Calculated properties

Calculations on a (1 0 0)-oriented surface of Pt4Cu3 [I4/mmm, no. 139] (5.4 Å film) with r2SCAN yield a density of states within about 0.2 eV of the Fermi energy of 0.967 states/eV per atom.
With HSE06, we obtain for the point defect Ga_Al (site 6 of 7) in Ti4ZnAl11 [P4mm, no. 99] (2.27% Ga) a density of states within about 0.4 eV of the Fermi energy of 0.264 states/eV per atom.
With LDA, we obtain for the point defect Ir_Si (site 2 of 2) in silicon dioxide (SiO2) [C2/c, no. 15] (1 in 18) a total magnetic moment per cell of 1 μB and a highest spin magnetic moment among all atomic sites of 0.557 μB.
With rev-vdW-DF2, we obtain for a (1 0 0)-oriented surface of La3Pd [Pnma, no. 62] (7.2 Å film) (remark: doubtful: it includes the strain energy of another functional's geometry) a surface energy per unit area of 0.98 J/m2.
Calculations on Sb substituting for Co in TaCo2Al [Fm-3m] (1 in 16) with MACE-MPA-0 (machine-learned potential) yield a substitutional energy of 3.88 eV.
With rMS-RPBEl, we obtain for the point defect v_Ca⁰ in ordered CaZnSi0.5Ge0.5 [P-6m2, no. 187] (24-atom cell) a density of states within about 0.4 eV of the Fermi energy of 0.384 states/eV per atom.
With PBEsol, we obtain for a (10-11)-oriented surface of hexagonal tantalum diboride (4.1 Å film) a surface energy per unit area of 2.26 J/m2.
With HISS, we obtain for a (1 0 0)-oriented surface of Ag7Cu2 [P-1, no. 2] (9.6 Å film) (remark: doubtful: a label or description may not fit the structure that was computed) a density of states within about 0.2 eV of the Fermi energy of 0.281 states/eV per atom.
Calculations on IrCo6Pt [Pmmm] with PBEsol yield an a of 2.588 Å, a cell length b of 5.197 Å and a cell length c of 6.901 Å.
Calculations on Ga7Te10 [R32, no. 155] with rSCAN yield a computed largest gap near E_F of 1.139 eV and a computed energy gap between occupied and unoccupied states of 1.139 eV.
With MS1, we obtain for the point defect Al_In (site 3 of 8) in ordered InP0.375As0.625 [P3m1, no. 156] (1 in 24) (remark: doubtful: it includes the strain energy of another functional's geometry) a substitutional energy of -0.70 eV.
With PBEsol, we obtain for the point defect Cd_Mg in MgPd4In3 [I4/mmm, no. 139] (1 in 4) a substitutional energy of 0.72 eV.